First-principles data

| Formula | Symmetry | Functional | Crystal density [g/cm3] | ⟨d_NN⟩ [angstrom] | a [angstrom] | b [angstrom] | Cell length c [angstrom] | Average distance between In and its 6 nearest neighbours [angstrom] |
|---|---|---|---|---|---|---|---|---|
| Al₃InSbTe₃ | Immm | r²SCAN | 5.628 | 2.876 | 5.888 | 5.954 | 11.79 | 2.998 |